Calculated properties

HSE06 ΔSCF on r2SCAN+rVV10 geometries run on pristine (0001) facet of α-phase Al₂O₃, surface Al atom (bonded to 3 O, and to F of the adsorbate; 0.3 Å above the adsorbate-free surface's top heavy atom; Al-O 1.71 to 1.74 Å, Al-adsorbate F 1.78 Å) beside intact adsorbed SF4, areal coverage of 0.73 per square nanometer (remark: its lab check passed, but had no case like this; partly dissociated, with a bond stretched by over 18%; at best metastable, as a reacted form is lower) finished: XPS chemical shift of Al 2p3/2 from the substrate component = 0.01 eV
r2SCAN ΔSCF on r2SCAN+rVV10 geometries run on clean AlN(10-10), surface Al atom (bonded to 3 N, and to Cl of the adsorbate; level with the adsorbate-free surface's top heavy atom) beside intact adsorbed SiHCl3, areal coverage of 1.08 per square nanometer (remark: its lab check passed, but had no case like this; partly dissociated, with a bond stretched by over 18%; at best metastable, as a reacted form is lower) finished: XPS chemical shift of Al 2p3/2 from the substrate component = 0.49 eV, ΔBE_initial(Al 2p3/2) vs. substrate peak = 0.36 eV, Al 2p3/2 final-state shift vs. the substrate line = 0.13 eV